DFT results

HISS run on V_O in amorphous In-W-O (In:W = 14:1 at. ratio), sample of 18 electron-trapping sites, Fermi energy at the conduction band edge (remark: a learned potential made the glass; not checked against measurements; single trapped electrons weren't searched, and may be lower in hybrids) finished: proportion of sites with a stable charge of +2 = 67 %, proportion of sites with a stable charge of 0 = 33 %